{"compound": "Nd2O2(CN2) (neodymium oxycyanamide)", "space_group": "P63/mmc", "method": "r2SCAN", "formation enthalpy [eV atom⁻¹]": -2.3}
{"compound": "OsAc", "space_group": "Cmcm", "method": "PBE", "mass per unit volume [g/cm3]": 11.82, "E_compound − E_competing phases [meV per atom]": 66, "cohesive energy [eV atom⁻¹]": 6.01, "D(EF) [per eV per atom]": 0.92}
{"compound": "TiC/HfO2(1.8 nm)/SiO2(0.7 nm) MOS structure whose oxygen and contact planes respectively contain 3 N and 4 Al", "method": "PBE", "work of separation per unit area [J/m²]": 5.86}
{"compound": "Al4RaLiO6N", "space_group": "P63mc", "method": "r2SCAN", "formation enthalpy [eV atom⁻¹]": -2.9}
{"compound": "In2Sm11Tl11Se24", "space_group": "P-3m1", "method": "r2SCAN+rVV10", "formation enthalpy [eV atom⁻¹]": -1.5}
{"compound": "HgPd4", "space_group": "I4/m", "method": "r2SCAN", "volume [Å³ per atom]": 16}
{"compound": "PaLiO3", "space_group": "Pm-3m", "method": "HSE06", "calculated direct band gap [eV]": 4.44}
{"compound": "Bi4ThCa", "space_group": "Cmcm", "method": "r2SCAN+rVV10", "mass per unit volume [g/cm3]": 9.87, "E_compound − E_competing phases [meV per atom]": 6, "cohesive energy [eV atom⁻¹]": 3.79, "D(EF) [per eV per atom]": 0.39}